At the r2SCAN+rVV10 level, monoclinic bismuth trioxide (P2_1/m, #11) shows a volumetric mass density of 8.27 g/cm³ and a cohesive energy per atom of 3.95 eV atom⁻¹. Experiment gives Bi2O3 (P21/c) a density of 9.33 g/cm³ (296.45 K) and a cohesive energy of 1735.6 kJ/mol, or 3.5977 eV per atom (298.15 K, enthalpy of atomisation at 298 K).